DFT results

N adlayer on the Mo(111) surface, slab cell with a surface area of 1.2 nm² by RPBE//rev-vdW-DF2 (remark: the surface itself rearranges) => average formation energy per adsorbed species at 20.8 per square nanometre, relative to N$_{2}$ in the gas phase -0.26 eV